## alpha-aluminium oxide [R-3c, rhombohedral], B atom occupying an Al lattice site
DD-RSH-CAM results
remark: this charge state isn't settled
distance between B and its nearest neighbor O in the +4 charge state: 1.39 Å
magnitude of the B displacement from its lattice site for defect charge +4: 0.89 Å